Simulation summary

Within HSE, the Hf2Ru6C(111) surface (space group Fm-3m) (9.1 Å thick layer) is found to have an electronic DOS in a window of about ±0.2 eV centered on the Fermi energy of 0.667 states/eV per atom.

Sc6Ge2PTe3 (space group C2/m) was studied in HSE, where its electronic DOS in a window of about ±0.4 eV centered on the Fermi energy equals 0.216 states/eV per atom.

MnS2O6F2 (space group P-3) was studied in LDA+U, where its m_e* equals 0.57 m0.

The neutral point defect Te_S (site 2 of 2) in In6TeS2Se3 (space group Cm) (relative to the pure elements, supercell of 36 atoms) was studied in r2SCAN+D3(BJ), where its formation energy E_f equals 0.7 eV.

Within GGA-PBEsol, the (100) surface of Sr2CuO2ClI (space group I4mm) (9.9 Å film) is found to have a work function φ of 4.4 eV.

An isolated sheet of Pt2SSe2Te (space group P21) (4 ML) was studied in mTASK (remark: doubtful), where its valence band maximum below the vacuum level equals 5.7 eV.

BaScZn2 (space group P4/mmm) was studied in PET-OMAD-S (machine-learned potential), where its bulk modulus K equals 43 GPa.

An isolated sheet of CoBr2 (space group P-3m1) (4 ML) was studied in mTASK, where its conduction band minimum below the vacuum level equals 4.2 eV.

Within HSE, the (010) surface of MgZn4Se4Te (space group Cm) (4.1 Å film) is found to have a valence band maximum below the vacuum level of 6.4 eV.

The point defect H_O (3-fold site) in a sheet of PdSeO3 (1 of 18 replaced) was studied in GGA-PBEsol (remark: doubtful), where its ΔE_sub equals 2.0 eV.

VPd6Au2 (space group C2/m) was studied in HSE, where its total magnetic moment per atom equals 0.2 μ_B/atom.

Within GGA-PBEsol, Ni substituting for Pd in CaYRhPd (space group F-43m) (1 in 8) is found to have an electronic DOS in a window of about ±0.4 eV centered on the Fermi energy of 0.465 states/eV per atom.

Zr4VMo5Ir2 (space group Amm2) was studied in r²SCAN, where its crystallographic density D_x equals 10.09 g cm⁻³, its average nearest-neighbor distance equals 2.712 angstrom, its unit cell dimension a equals 8.987 angstrom, its lattice constant b equals 5.217 angstrom, its lattice constant c equals 8.987 angstrom and its average nearest-neighbor distance around V (CN = 6) equals 2.618 angstrom.

A (10-11) surface slab of BaFe2H6 (≈9-Å-thick layer with the outermost H substituted by F, indices in the ordered crystal's lattice basis) was studied in GGA-PBEsol, where its work function φ equals 4.3 eV.

Within LDA, the point defect C_O (4-fold site) in high-pressure clinoenstatite (MgSiO3) (space group C2/c) (1 of 24 replaced) (remark: doubtful: it includes the strain energy of another functional's geometry) is found to have a ΔE_sub of 10.3 eV.

Within GLLB-SC, the CaC4O4(110) surface (space group I41/amd) (7.3 Å thick layer) is found to have a computed min. direct gap of 6.111 eV.